| Crystal | Case | Method | Remark | Result |
|---|---|---|---|---|
| clean (100)-oriented TiN surface | reaction [C5H4N]* + Mo(CO)6 → [C5H4N]Mo(CO)5* + CO at a full inhibitor layer of pyridine (bound by pyridine → C5H4N* + ½ H2; 4.5 per nm²), 1.78 nm² cell | r2SCAN+rVV10 | not checked against measurements; from a constrained structure, not a true saddle; its electronic state is in doubt | activation energy Ea referenced to the adsorbed state 5.39 eV |
| amorphous HfO2 with 6.7 OH per nm² | reaction ZnEt2 → ZnEt* + Et* (ZnEt2 = diethylzinc), 1.19 nm² cell | r2SCAN+rVV10 | this method missed its lab check on barriers; one patch of a glass that a learned potential made | activation energy Ea referenced to the adsorbed state 0.53 eV; TS energy relative to separated reactants -0.54 eV |